Calculated properties

Ba1 Fe2 P2 (space group I4/mmm, No. 139), (1 0 1) facet, terminated by a half-occupied layer of Ba over Fe by r²SCAN → azimuthally averaged tensile surface stress -0.1 N/m
Sc2Mn3Ru (space group C2/m), (20-1) surface, ending in half a plane of Mn over Sc by r²SCAN → azimuthally averaged tensile surface stress 1.4 N/m
Tl2TiF6 (space group P-3m1), (01-11) surface, ending in 2 F over F by r²SCAN → azimuthally averaged tensile surface stress 0.3 N/m
Pt3 Ru1 Sc4 (space group P4/mmm, No. 123), (1 0 0) facet, terminated by a half-occupied layer of Sc over RuPt₃ by r²SCAN → azimuthally averaged tensile surface stress 1.5 N/m
Cu1 O1 Zr6 (space group P1̄, No. 2), (1 2 1) facet, terminated by 2 Zr over Zr₂CuO by r²SCAN → azimuthally averaged tensile surface stress 1.2 N/m
Co2 In1 Y1 (space group Pmma, No. 51), (1 0 0) facet, terminated by a half-occupied layer of Co over YCoIn by r²SCAN → azimuthally averaged tensile surface stress 2.1 N/m
Ba2 Se1 Te1 (space group R3̄m, No. 166), (213̄4) facet, terminated by Ba2 Se1 Te1 over Ba2 Se1 Te1 by r²SCAN+rVV10 → azimuthally averaged tensile surface stress 0.4 N/m
P1 Rb1 Se6 (space group Pca2₁, No. 29), (0 1 0) facet, terminated by Se over Se and 2 Se by r²SCAN+rVV10 → azimuthally averaged tensile surface stress -0.1 N/m
RhZn5 (space group Immm), (011) surface, ending in half a plane of Zn over Zn and Zn by r²SCAN → azimuthally averaged tensile surface stress 0.9 N/m
Cd1 Ga1 S1 Sb1 (space group R3m, No. 160), (112̄0) facet, terminated by Cd1 Ga1 S1 Sb1 over Cd1 Ga1 S1 Sb1 by r²SCAN+rVV10 → azimuthally averaged tensile surface stress 0.3 N/m
Au1 Ti1 (space group P4/mmm, No. 123), (1 0 0) facet, terminated by a half-occupied layer of Au over Ti by r²SCAN → azimuthally averaged tensile surface stress 0.8 N/m
Al1 As1 S1 Zn1 (space group R3m, No. 160), (112̄0) facet, terminated by Al1 As1 S1 Zn1 over Al1 As1 S1 Zn1 by r²SCAN → azimuthally averaged tensile surface stress 0.4 N/m